Simulation summary

Q: What does SCAN give for ZnTi2N [R-3m, #166]?
A: The electronic DOS in a window of about ±0.4 eV centered on the Fermi energy is 0.548 states/eV per atom.

Task: estimate the WC result for BaAg2Ge2 [I4/mmm].
Answer: electronic DOS in a window of about ±0.4 eV centered on the Fermi energy 0.371 states/eV per atom